DFT results

Task: estimate the a collision-limit estimate on ωB97M-V//PBE0-D3(BJ) result for the gas-phase reaction MoO2Cl2(NHMe2) → MoO2Cl2 + HNMe2 (remark: not checked against measurements).
Answer: log10 of an upper bound on the high-pressure rate constant in s⁻¹ (200 °C) 8.9, log10 of an upper bound on the high-pressure rate constant in s⁻¹ (300 °C) 10.7 and log10 of an upper bound on the high-pressure rate constant in s⁻¹ (400 °C) 11.8